When [Fe(NO3)(OH)(H2O)4]⁺(aq) (octahedral, sextet, ligand bound by 1 O; ligand, in any protonation state: nitrate) is calculated with ωB97M-V/SMD//B3LYP-D4 with no outer waters (remark: a structure keeps a stray imaginary mode), the Wiberg index of the iron–oxygen bond to the ligand is 0.25, the WBI(Fe–OH) is 0.71, the lowest Fe–H2O bond order (Wiberg) is 0.18 and the largest Wiberg index between iron and any aqua ligand is 0.21. We ran r2SCAN+rVV10 on the reaction 1/2 F2(g) → F(surface) on initially bare RuAl(110), after adsorbing 8.0 F per nm² (1.00 nm² cell) (remark: this method missed its lab check; a rebuilt layer, which a real surface needn't reach; r2SCAN+rVV10's magnetism here may be an artefact) and found that its average ΔE of reaction over the coverage range from zero to the present coverage is -4.26 eV and its interval-averaged reaction energy (coverage from 4.0/nm² to the current coverage) is -4.54 eV. When the reaction OH(surface) + 1/2 Br2(g) → Br(surface) + 1/2 O2(g) + 1/2 H2(g) on hydroxylated β-Ga2O3(010), with 5.8 terminal OH and 5.8 bridging OH per nm², after replacing 2.9 OH per nm² by Br (1.37 nm² cell) is calculated with HSE06//r2SCAN+rVV10 (remark: not checked against measurements), the average ΔE of reaction over the coverage range from zero to the present coverage is 1.42 eV. We ran optB88-vdW//rev-vdW-DF2 on AlF2 adsorbed on Mo(110) (remark: the same calculation in rev-vdW-DF2 missed its lab check) and found that its energy of formation from Al(s), HF(g) and H2(g) is -4.21 eV. We ran DFT (PBEsol) on Cl substituting for Ru at the coincidence interface of RuAl(110) with Si-terminated 3C-SiC(111) (one solute atom per 1.64 nm², matched at 13:20 surface cells, rotated by 16.1°, SiC strained by 0.8% and -1.3%) (remark: the same calculation in r2SCAN missed its lab check; an idealized interface, with no sites tried inside the SiC; includes a transfer of charge that parted faces wouldn't have) and found that its Rice-Wang strengthening energy per solute atom (positive = strengthening, negative = embrittling), solute remaining on the SiC surface is -3.51 eV. We ran r2SCAN+rVV10 on the reaction OH* + EtSH → SEt* + H2O (surface group's replacement) on hydroxylated wurtzite ZnO(0001), with 5.6 bridging OH per nm² (1.08 nm² cell) (remark: the polar slab has an unscreened field; the saddle covers only a later part of the step) and found that its zero-point correction to the activation barrier, from the start of the path is -0.09 eV and its zero-point vibrational contribution to the energy of the activated complex, relative to the separated reactants is 0.04 eV. We ran r2SCAN+rVV10 on zinc- and tungsten-codoped wurtzite GaN, with 6.25% and 2.08% of cation sites occupied, respectively (stress-free, one quasi-random Ga44Zn3WN48 cell) (remark: not checked against measurements) and found that its ε_11^S (static, ⊥ c) is 10.09 and its static dielectric constant parallel to c at constant strain, ε_∥^S is 11.51. We ran r2SCAN meta-GGA on Y substituting for Ta at the (112) coherent twin boundary in cubic tantalum metal (space group #229) (after sliding sideways from the ideal structure) and found that its Bader charge on Y at the site closest to the fault plane is 1.17 e, its nearest-neighbour distance of Y at the site closest to the fault plane is 2.908 angstrom, its Q_Bader(Y), far from the fault is 1.17 e, its distance between Y and its closest neighboring atom, far from the fault is 2.966 angstrom and its relaxation volume at a bulk-like site far from the fault plane is 8.4 Å^3.